Simulation summary

compound & space group & method & result \\
\hline
Sb2ScAlO6 & C2/m & DFT-PBEsol & density 5.500 g cm⁻³; avg. NN distance rNN 1.953 Å; cell length a 6.035 Å; cell parameter along the b axis 5.423 Å; c lattice constant 7.593 Å; angle β between the conventional lattice vectors a and c 91.48 ° \\
SnPb4Se5 & I-4m2 & DFT-PBEsol & density 7.184 g cm⁻³; avg. NN distance rNN 2.890 Å; cell length a 5.405 Å; c lattice constant 21.24 Å; ⟨dNN⟩ (Sn site, 4-fold coordination) 2.826 Å \\
Sr2ZrHfO6 & Amm2 & DFT-PBEsol & density 6.430 g cm⁻³; avg. NN distance rNN 2.158 Å; cell length a 8.222 Å; cell parameter along the b axis 5.810 Å; c lattice constant 5.849 Å; ⟨dNN⟩ (Hf site, 4-fold coordination) 2.038 Å \\
trigonal LiScS2 & P3m1 & DFT-PBE & density 2.125 g cm⁻³; avg. NN distance rNN 2.418 Å; cell length a 3.985 Å; c lattice constant 19.77 Å; average distance from the Sc site to the atoms in its nearest-neighbour shell 2.515 Å \\